Simulation summary

HgIn4Te3 (P2/c, no. 13)
functional: HSEsol
formation energy from the elements: -0.3 eV atom⁻¹